At the SevenNet-0 (machine-learned potential) level, monoclinic Fe2OsP4Ru (No. 6) (remark: doubtful: it relaxed to a cell whose proportions differ from the given one's by over 8%) shows a S-wave velocity of the polycrystalline material of 2.635 km s⁻¹ and a Debye temperature ΘD from the average sound velocity of 380.7 K.
According to PBEsol, monoclinic AuI5K2 (No. 12) (remark: doubtful) has an average electron effective mass of 0.10 mₑ.
At the PET-OMat-S (machine-learned potential) level, the Sc_Mg defect in magnesium metasilicate post-perovskite (No. 63) (1 out of 6) shows a substitutional energy of -0.01 eV.
According to WC, tin-site vanadium in orthorhombic SrSnO3 (strontium tin oxide) (No. 74) (1 out of 6) has a total magnetization of the cell of 0.995 μ_B and a maximum spin magnetic moment on a single atom of 0.936 μ_B.
At the r2SCAN+rVV10 level, the neutral Se_Ag defect (site 2 of 2) in orthorhombic Ag2K2Se4Ti (No. 21) (36 atoms per supercell) shows a total magnetization of the cell of 1 μ_B and a maximum spin magnetic moment on a single atom of 0.186 μ_B.
According to r2SCAN, PbCd3Se2Te2 (Cm) has a lattice parameter along the a axis of 16.31 Å, a b lattice parameter of 4.480 Å and a unit-cell parameter c of 7.679 Å.
According to PET-MAD-S 1.6+D3(BJ) (machine-learned potential), the P_Se defect (site 1 of 2) in monoclinic Hg2SeTe3Zn2 (No. 6) (1 out of 4) has a substitutional energy of 1.02 eV.
At the PBEsol level, monoclinic C4HfMo2N2Ti3 (No. 5) (remark: doubtful: the cell and its end members may not have kept one structure) shows an energy of mixing ΔE_mix (reference states: Hf2MoC2N and Ti2MoC2N, both in space group Imm2) of 9.348 meV per atom.
At the MACE-MPA-0 (machine-learned potential) level, the neutral V_Co defect in monoclinic CoFeP4 (No. 10) (vs. pure elements, 24 atoms/cell) shows an energy of formation of 3.08 eV.
According to HSE06, Ag2GeSTe2 (Cmc21) has a calculated band gap of 0.72 eV.
According to r2SCAN, a (11-20)-oriented rhombohedral AlInPSb surface (No. 160) (8.4-Å-thick slab) has a mean nearest-neighbour distance of 2.530 Å, a vertical distance between the film's topmost and bottommost nuclei of 7.808 Å and a shortest interatomic contact of 2.313 Å.
According to PET-MAD-S 1.6 (machine-learned potential), tetragonal Bi4Sc5Sn (No. 87) (remark: without LO-TO splitting) has a highest phonon wavenumber at q = 0 (without LO–TO splitting) of 203 1/cm.
According to PBEsol+DMFT, orthorhombic Ba2Cu3O5 (No. 65) has a maximum long-time d-shell magnetic moment in the paramagnetic phase of 0.363 μ_B, a largest instantaneous d-shell moment m_inst of 0.909 μ_B and a quasiparticle mass renormalization of 3.220.
At the HSE06 level, the As_Si defect in hexagonal AlC2Nb4Si (No. 187) (1 out of 4) shows a substitutional energy of -0.33 eV.
According to DD-r2SCANH, alpha-dibismuth tritelluride has a calculated largest energy gap near the Fermi level of 0.901 eV and a calculated electronic gap between occupied and empty levels of 0.901 eV. When it is measured, the band gap is 0.15 eV (tellurobismuthite).
At the PBEsol level, the Cr_V defect in orthorhombic O4TiV (No. 29) (x_Cr = 12.5%) shows a total magnetization of the cell of 9 μ_B and a maximum spin magnetic moment on a single atom of 2.235 μ_B.
At the HSE06 level, a (110)-oriented tetragonal Al4CoCu3 surface (No. 123) (8.2-Å-thick slab) shows a calculated band gap of 0.00 eV.
At the r2SCAN level, the Ca_Ba defect in cubic Ba6HfO8 (No. 225) (1 out of 12) shows a calculated largest energy gap near the Fermi level of 2.881 eV and a calculated electronic gap between occupied and empty levels of 2.881 eV.
At the PBEsol level, the neutral V_Sb defect (site 1 of 4) in monoclinic CdIn4Sb4Se (No. 8) (30 atoms per supercell) shows an average outward displacement of the defect's nearest neighbors of -0.512 Å and a largest displacement of a host atom of 0.566 Å.
At the HSE06 level, the (010) surface of Sr3As2 (Immm) (8.9 Å film) shows a surface energy per unit area of 0.42 J/m2.
At the r2SCAN+SOC level, the W_Nb defect in orthorhombic NbPd2 (No. 71) (x_W = 11.1%) shows an electronic density of states near the Fermi level (within about 0.4 eV) of 0.593 states/eV per atom.
According to r2SCAN, hafnium-site vanadium in a sheet of Hf3S4Se2 (1 out of 12) has a calculated largest energy gap near the Fermi level of 0.536 eV and a calculated electronic gap between occupied and empty levels of 0.444 eV.
According to SevenNet-0+D3(BJ) (machine-learned potential), a (010)-oriented monoclinic Cu2O4SiZn surface (No. 12) (4.2-Å-thick slab) has a surface energy per unit area of 1.19 J/m2.
At the HSE06 level, a (001)-oriented tetragonal CrTa2 surface (No. 139) (19.3-Å-thick slab) shows a calculated band gap of 0.00 eV.
At the HSE06 level, orthorhombic AlAs2Ga3In2Sb4 (No. 21) shows an atomic volume of 23.1 Å³ per atom.
At the r2SCAN+SOC level, a (010)-oriented monoclinic Ag2GeHgS3Se surface (No. 8) (4.0-Å-thick slab) (remark: doubtful: it includes the strain energy of another functional's geometry) shows a surface energy per unit area of 0.39 J/m2.
At the HSE06 level, the S_Sb defect in trigonal Ca2RaSb2 (No. 164) (1 out of 12) (remark: doubtful: it includes the strain energy of another functional's geometry) shows a substitutional energy of -0.57 eV.
According to PET-MAD-S 1.6 (machine-learned potential), tetragonal AgY5 (No. 123) has a bulk modulus B0 of 42 GPa.
At the PBEsol level, monoclinic Al8Au3CaCu (No. 12) shows an electronic density of states near the Fermi level (within about 0.4 eV) of 0.257 states/eV per atom.
At the HSE06 level, monoclinic AlNbO4 (aluminum orthoniobate) (No. 15) shows an atomic volume of 9.4 Å³ per atom.
At the HSE06 level, a (100)-oriented tetragonal MgNi2Si2 surface (No. 139) (7.6-Å-thick slab) (remark: doubtful: it includes the strain energy of another functional's geometry) shows a surface energy per unit area of 1.38 J/m2.
At the HSE03 level, a neutral Sn vacancy in LuPdSn (P31m) (27-atom cell) shows an electronic density of states near the Fermi level (within about 0.4 eV) of 0.363 states/eV per atom.